Bi2AsSe (R-3m) / r²SCAN+rVV10 / mean Bader basin volume V_Bader of Bi 26.6 Å3 / mean Bader basin volume V_Bader of As 26.5 Å3 / mean Bader basin volume V_Bader of Se 28.8 Å3
RaSrMn2O6 (P63/mmc) / r²SCAN+U / effective mass of electrons in the (001) plane 3.0 m₀ / me* along c 1.5 m₀
Ti8IrAl2 (Immm) / r²SCAN / average volume per atom 17 Å³/atom
CuPtSe4 (C2/m) / r²SCAN+rVV10 / 450 nm reflectance 60 % / 550 nm reflectance 64 % / 633 nm reflectance 65 % / 650 nm reflectance 64 %
PdAuZnAl (P4mm) / r²SCAN / ε2 at 3 eV excluding the intraband (Drude) term 10 / ε2 at 5 eV excluding the intraband (Drude) term 4.9
Ag2HgOCl2 (Cmc21) / r²SCAN / theoretical band gap 1.1 eV
Zr8C5 (R-3m) / r²SCAN / (ρλ)_max (worst transport axis) 40.5 ×10⁻¹⁶ Ω m²
TiMn2Rh3 (Cmmm) / r²SCAN / (ρλ)_max (worst transport axis) 31.6 ×10⁻¹⁶ Ω m² / transport spin polarisation -8 %